Crystal  Symmetry  System  Functional  Result
ZnCd₆S₂Se₅  #160  point defect V(Cd)⁰ (site 5 of 6), 42-atom cell, from the pure elements  PBEsol  formation enthalpy 3.7 eV
tantalum tin sulfide (TaSn₃S₈)  #12  point defect Cl(S) (site 3 of 4), 1 in 24  LDA  N(E) within ~0.4 eV of EF 0.224 states/eV per atom